Mg4SSe3 [No. 221], under uniaxial strain of -1% in the [001] direction by DD-r2SCANH => calculated energy gap 3.40 eV
Ni2YZr2 [No. 139], cell parameters taken from YTa2Ni2 by HSE06 => calculated energy gap 0.00 eV
Au5W [No. 65], cell parameters taken from WIr5 by HSE06 => wavenumber of the lowest-lying optical phonon at the Brillouin zone centre (negative if imaginary) 116.0 cm^-1
AlIn4P2Sb3 [No. 8] by PET-OMAD-S (machine-learned potential) => wavenumber of the lowest-lying optical phonon at the Brillouin zone centre (negative if imaginary) 37.72 cm^-1
Cl5NbRb2Se [No. 107], pressure: 6 GPa by HSEsol => calculated Eg^dir 2.149 eV
AlAs6In5 [No. 146] by r2SCAN => hole eff. mass (directional harmonic avg.) 0.105 m_e
AlBrCuGaS3 [No. 8], strained +1.5% in shear between [001] and [010] by PET-MAD-S 1.6 (machine-learned potential) => strain-induced change in total energy 0.384 meV/atom, shearing stress 0.387 GPa
AsGa3InSb3 [No. 160] by HSE06 => average volume per atom 28.9 A^3/atom
Rh2O3(II)-type In2O3, -1.5% (010) biaxial strain by PET-OMat-S (machine-learned potential) => wavenumber of the lowest-lying optical phonon at the Brillouin zone centre (negative if imaginary) 94.04 cm^-1
SrZnCu2As2 [P-3m1] by r2SCAN+SOC => average volume per atom 18.3 A^3/atom
BaAgZn2 [Fm-3m] by PBEsol => electronic DOS in a window of about ±0.2 eV centered on the Fermi energy 0.794 states/eV per atom, ⟨vF⟩ 4.478 10⁵ m/s, Drude plasma energy ħω_p averaged over directions 4.680 eV, orientationally averaged ρλ figure of merit 11.01 10⁻¹⁶ Ω m²
AgCuIn2Se4 [I-4], +3% shear strain between [001] and [100] by PET-OMAD-S (machine-learned potential) => strain-induced change in total energy 1.651 meV/atom, shearing stress 0.698 GPa
Ba2CaF6 [No. 71] by WC => calculated energy gap 6.69 eV
Al2As3In5P4 [No. 160], +2.4% (0001) biaxial strain by PBEsol => wavenumber of the lowest-lying optical phonon at the Brillouin zone centre (negative if imaginary) 29.36 cm^-1
SiSn [Pmna] by vdW-DF-cx => average volume per atom 26.5 A^3/atom
BaO8SrW2 [No. 82] by PBEsol => polycrystalline P-wave velocity 4.018 km s⁻¹, transverse elastic wave velocity in the polycrystal 2.099 km s⁻¹, Debye temperature from elastic constants 280.8 K
CuPtRuTa [No. 47] by TM => electronic DOS in a window of about ±0.2 eV centered on the Fermi energy 0.209 states/eV per atom, ⟨vF⟩ 4.794 10⁵ m/s
Mg2Zn3SSe4 [R3m] by vdW-DF2 => hole eff. mass (directional harmonic avg.) 0.322 m_e
LuMo5 [P4/mmm] by HSE12+SOC => average volume per atom 16.8 A^3/atom
CdMgTe5Zn3 [No. 160] by BLYP => me* 0.07 m_e
HgLaS2 [No. 51] by HISS => electronic DOS in a window of about ±0.2 eV centered on the Fermi energy 0.571 states/eV per atom
L12 NiPt3 [Pm-3m] by r2SCAN (remark: doubtful) => electronic DOS in a window of about ±0.2 eV centered on the Fermi energy 1.327 states/eV per atom, ⟨vF⟩ 3.227 10⁵ m/s, spin polarization P close to the Fermi level -47.57 %
BeSSe5Zn5 [No. 6], pressure: 0.5 GPa by r2SCAN => average volume per atom 21.1 A^3/atom
InPd7 [No. 139], under uniaxial strain of +3% in the [100] direction by PBEsol (remark: without LO-TO splitting) => highest-frequency Γ mode without LO–TO splitting 219 cm^-1
BaCdEu4 [No. 123] by PET-OMat-S (machine-learned potential) => VRH shear modulus G 9.79 GPa, Young's modulus (Voigt–Reuss–Hill average) 23.45 GPa, elastic stiffness constant C11 28.56 GPa, elastic stiffness constant C12 3.36 GPa, elastic stiffness constant C13 8.36 GPa, elastic stiffness constant C33 19.45 GPa
Ga5InSb6 [No. 156] by r2SCAN => average volume per atom 29.9 A^3/atom
Co2FeGe4MnSc2 [No. 21] by r2SCAN (remark: not the ground state) => average distance from Mn to its 4 nearest neighbors 2.407 angstrom
ScPtPdIn [F-43m], -3.6% biaxial strain in the (111) plane by rev-vdW-DF2 => average volume per atom 17.0 A^3/atom
Ag2CaCu2Si4Sr [No. 21] by PET-OMAD-S (machine-learned potential) => bulk modulus B0 85 GPa
α-quartz SiO2 [P3221] by HSE06 => calculated energy gap 7.81 eV; vs lab value: band gap 8.9 eV (α-quartz)
Hg3S4Zn [No. 160] by LDA => bulk modulus B0 68 GPa
GeO4Zr [No. 20] by vdW-DF-cx (remark: doubtful: it includes the strain energy of another functional's geometry) => formation energy from the elements -2.37 eV atom⁻¹